Computed values

[hybrid DFT (HSE06)] FeAuSb4 (space group P21/c, no. 14), (010) slab, film thickness 12.8 Å (remark: doubtful: it includes the strain energy of another functional's geometry): surface energy = 0.3 J/m²
[optB88-vdW] orthorhombic MgGeN2 (space group Pna21, no. 33), substitutional Ir on the Ge site, 1-in-8 replacement (remark: doubtful: it includes the strain energy of another functional's geometry): substitution energy = 4.1 eV